Simulation summary

1. α-cristobalite SiO2(101) with 4.9 single silanols per nm², reaction La-O-H* + Sn(NMe2)4 → La-O-Sn(NMe2)3* + HNMe2 (next cycle's ligand exchange; following O-H* + LaCp3 → O-La(C5H5)2* + CpH and then O-La(C5H5)2* + H2O → O-La(C5H5)(OH)* + CpH and then O-La(C5H5)(OH)* + H2O → O-La(OH)2* + CpH; the grafted La is bonded to two O and two OH of the surface), 1.63 nm² cell: HSE06-D3(BJ)//r2SCAN+rVV10 (remark: the reference surface relaxed to a lower form; the starting fragment isn't quite the equation's) E_LUMO of the reacted slab vs. vacuum (any gas-phase product removed) -1.32 eV